Calculated properties

Compound & Space group & System & Functional & Remark & Result \\
\hline
Co3Pt3Ni2 & Immm & (100) surface, 3.6 Å film & HSE & - & electronic density of states near the Fermi level (within about 0.2 eV) 0.254 states/eV per atom; spin polarization ratio near the Fermi energy -22.50 %; largest atomic spin magnetic moment 2.471 μB \\
ZrS & I41md & - & r2SCAN+D3(BJ)-ATM & - & computed energy of the lowest unoccupied state relative to the highest occupied state 0.156 eV \\
rock-salt zirconium carbide & No. 225 & lead on the zirconium site, 1 of 16 replaced & r2SCAN+SOC & - & energy of substitution 7.95 eV \\
Ti$_{4}$Fe$_{5}$Al & No. 123 & - & PBEsol+DMFT & - & long-time d-shell moment in the paramagnet (maximum over sites) 0.202 μB; max. d-shell μ$_{inst}$ 1.665 μB; ratio of the quasiparticle effective mass to the band mass 1.281 \\
rutile-type ruthenium dioxide & - & manganese on the ruthenium site, 1 of 8 replaced & WC & doubtful & M$_{tot}$ per cell 1.635 μB \\
Mo$_{4}$Pd$_{7}$Pt & No. 5 & - & rMS-RPBEl & - & computed VBM–CBM gap 0.00 eV \\
Ti2NbRu3 & P4/mmm & (101) surface, 8.7 Å film & SevenNet-l3i5 (machine-learned potential) & - & specific surface energy 1.95 J/m^2 \\
Sc$_{4}$ZrRh & No. 12 & - & BEEF-vdW & doubtful: it includes the strain energy of another functional's geometry & formation enthalpy -0.33 eV/atom \\
K$_{2}$B$_{2}$ZrO$_{6}$ & No. 166 & strontium on the potassium site, 1 of 8 replaced & GGA-PBEsol & doubtful & M$_{tot}$ per cell 0.109 μB; largest atomic spin magnetic moment 0.025 μB \\
ordered W$_{0.5}$Mo$_{0.5}$O$_{3}$ & No. 6 & - & HSEsol & - & computed minimum vertical band gap 3.694 eV \\
Ge$_{6}$STe$_{5}$ & No. 1 & neutral germanium vacancy defect (site 6 of 6), 24-atom cell, μ$_{i}$ = μ$_{i}$(pure element) & HSE & doubtful: it includes the strain energy of another functional's geometry & energy of formation 0.20 eV \\
Sr2AuGe3 & Fmmm & Pb substituting for Ge (site 2 of 2), 1 in 12 & HSE & - & electronic density of states near the Fermi level (within about 0.4 eV) 0.180 states/eV per atom \\